First-principles data

Task: estimate the DD-RSH-CAM result for vanadium (V, which isn't a vacancy) on Zr's site in ZrO2 (Pca21) (remark: this method missed its lab check on levels).
Answer: zero phonon line (electron capture at charge 0) 3.76 eV, relaxation energy (electron capture at charge 0) 1.76 eV, mean phonon energy (electron capture at charge 0) 76 meV, lower bound on the Huang Rhys factor (electron capture at charge 0) 23.2, classical barrier to nonradiative capture (electron capture at charge 0) 0.57 eV and emission peak if radiative (electron capture at charge 0) 2.00 eV